PET-OMat-S (machine-learned potential) gives WTiCN (space group P2/m) a formation energy from the elements of -0.67 eV/atom. MACE-MPA-0 (machine-learned potential) predicts that tetragonal ordered EuZr₀.₅Ti₀.₅O₃ (space group P4/mmm) has a formation energy from the elements of -3.28 eV/atom. PBEsol predicts that orthorhombic HfZr₂GeO₈ (space group C222) has a formation energy from the elements of -3.06 eV/atom. LAK predicts that hexagonal CaCu₅ (space group P6/mmm) (remark: doubtful: it includes the strain energy of another functional's geometry) has a formation energy from the elements of -0.10 eV/atom. PBEsol gives monoclinic Pt₇NiGe₄Si₄ (space group Pm) (remark: doubtful: it includes the strain energy of another functional's geometry) a formation energy from the elements of -0.58 eV/atom. PET-OMat-S (machine-learned potential) predicts that tetragonal CsLaSn₂S₆ (space group P4/mmm) has a formation energy from the elements of -0.85 eV/atom. PBE predicts that tetragonal La₂NiIn₈ (space group P4/mmm) has a formation energy from the elements of -0.40 eV/atom. PBEsol gives hexagonal Ti₃C₂Si (space group P6₃/mmc) a formation energy from the elements of -0.93 eV/atom. PBE predicts that rhombohedral ordered Hf₀.₅Zr₀.₅N (space group R3m) (remark: doubtful: it includes the strain energy of another functional's geometry) has a formation energy from the elements of -1.40 eV/atom. PBEsol gives TiMoS5 (space group Pmn21) a formation energy from the elements of -0.51 eV/atom. r²SCAN+D3(BJ) gives ZnSnN2 (space group P-4m2) (remark: doubtful: it includes the strain energy of another functional's geometry) a formation energy from the elements of -0.12 eV/atom. PET-OMat-S (machine-learned potential) predicts that monoclinic ZnReS₄ (space group P2/m) has a formation energy from the elements of -0.24 eV/atom. r²SCAN gives orthorhombic ordered Sn₂.₅Ge₀.₅Pb₂ (space group Imm2) (remark: doubtful: it includes the strain energy of another functional's geometry) a formation energy from the elements of 0.14 eV/atom. PBE gives tetragonal Ca₂MnVO₆ (space group P4/mmm) (remark: doubtful: it includes the strain energy of another functional's geometry) a formation energy from the elements of -2.61 eV/atom. PET-MAD-S 1.6 (machine-learned potential) gives monoclinic TaNb₂C₃ (space group Cm) a formation energy from the elements of -0.34 eV/atom. PW91 gives L12 ZrRh₃ a formation energy from the elements of -0.70 eV/atom. MACE-MPA-0 (machine-learned potential) gives tetragonal ordered Ag₃OCl₀.₅I₀.₅ (space group P4/mmm) a formation energy from the elements of -0.21 eV/atom. PBEsol predicts that hexagonal CaPt₅ (space group P6/mmm) has a formation energy from the elements of -0.49 eV/atom. PBE+D3(BJ) gives In4Te2SeS (space group P3m1) (P3m1 order with 12% unlike pairs) a formation energy from the elements of -0.38 eV/atom. MACE-MPA-0 (machine-learned potential) predicts that rhombohedral Na₂Li₂OTe (space group R-3m) has a formation energy from the elements of -0.96 eV/atom. MACE-MPA-0 (machine-learned potential) predicts that orthorhombic Pb₃ZrTi₂O₉ (space group Pmm2) (remark: doubtful: it relaxed to a cell whose proportions differ from the given one's by over 8%) has a formation energy from the elements of -2.51 eV/atom. SevenNet-l3i5 (machine-learned potential) gives tetragonal IrCuAl₄ (space group P4/mmm) a formation energy from the elements of -0.48 eV/atom. PBE gives cubic Ga₂Pb (space group Fd-3m) a formation energy from the elements of 0.03 eV/atom. PET-OMat-S (machine-learned potential) gives monoclinic ordered Sn₀.₅Ge₃.₅Pb₃ (space group C2) a formation energy from the elements of 0.23 eV/atom. r²SCAN+rVV10 predicts that trigonal SnNb₂S₆ (space group P-3m1) has a formation energy from the elements of -1.01 eV/atom. MACE-MPA-0 (machine-learned potential) gives cubic CsCaHfNbO₆ (space group F-43m) a formation energy from the elements of -2.88 eV/atom. MACE-MPA-0 (machine-learned potential) gives cubic RuO₂ (space group Pa-3) a formation energy from the elements of -1.06 eV/atom. Experimentally, RuO2 (P42/mnm) has a formation enthalpy of -72.8 kcal/mol (298 K). r²SCAN gives Sc4Se3Te3 (space group Pm) (remark: doubtful: it includes the strain energy of another functional's geometry) a formation energy from the elements of -1.54 eV/atom. SevenNet-0 (machine-learned potential) gives orthorhombic ordered Hf₀.₂Zr₀.₈N (space group Immm) a formation energy from the elements of -1.73 eV/atom. SevenNet-0 (machine-learned potential) gives cubic Cs₂LiGaCl₆ (space group Fm-3m) a formation energy from the elements of -1.69 eV/atom. LDA predicts that BaCaSn2O6 (space group Fm-3m) has a formation energy from the elements of -2.52 eV/atom. PBE predicts that cubic ZrOS (space group P2₁3) has a formation energy from the elements of -2.52 eV/atom.